Calculated properties

1. CsO3 in P21/c, (001) surface, 7.7 Å film: TASK (remark: doubtful: the cells may differ in a second way, such as a distortion that only some of them made, so their differences needn't come from the stated change) IP 3.86 eV
2. SrPo in Fm-3m, (001) surface, 10.1 Å film: rev-vdW-DF2 IP 4.61 eV
3. (001)-oriented CsMoO₃ surface in P2₁/m, No. 11, 14.2-Å-thick slab: DFT-HSE06 IP 4.23 eV
4. (010)-oriented silver indium ditelluride surface in Pna2₁, No. 33, 9.1-Å-thick slab: DFT (LDA) IP 5.37 eV
5. ordered Sn₀.₅Ge₀.₅S₀.₅Se₁.₅ in P2₁/m, No. 11, nanosheet, 2 monolayers: DFT (LDA) IP 6.04 eV
6. (010)-oriented Sr₂FeTaO₆ surface in P2₁/c, No. 14, 8.4-Å-thick slab: r²SCAN+rVV10 (remark: not the ground state) IP 5.25 eV
7. (11-20)-oriented Hf₂PtNiSi₂ surface in R3m, No. 160, 8.3-Å-thick slab: DFT-PBEsol IP 4.09 eV
8. (10-10)-oriented Rb₂NaRhCl₆ surface in P-3m1, No. 164, 6.0-Å-thick slab: DFT (LDA) IP 5.33 eV